Calculations on a Zn atom (bonded to 4 O; 2.28 Å from the defect) at interstitial H (charge -1; as a hydroxyl; nearest metals Zn at 2.3 Å, In at 2.5 Å, In at 2.6 Å, In at 2.7 Å and In at 2.9 Å) in amorphous InGaZnO4 generated with a cooling rate of 270 K/ps with HSE06 on r²SCAN geometries (remark: such values missed their lab check; a learned potential made the glass; metals trap two of the electrons, and in HSE06 such forms are almost never as stable as charge +1) yield a ⁶⁷Zn quadrupolar coupling constant C_Q of 27.9 MHz.